Formula; Space group; Theory; DOS within ~0.4 eV of EF [states/eV per atom]
AgS2; Pa-3; BEEF-vdW; 0.483